Computed values

Compound & Space group & Case & Method & Remark & Defect–dislocation binding energy for q = 0, positive for attraction [eV] \\
\hline
silicon & Fd$\bar{3}$m & Si-site Sn impurity at the 30-degree Shockley partial dislocation, Burgers vector 1/6⟨112⟩, line along ⟨110⟩, glide plane (111), core structure: glide set, with its core atoms paired along the line, one defect per 15.4 Å of line & r2SCAN & this method missed its lab check & 0.33 \\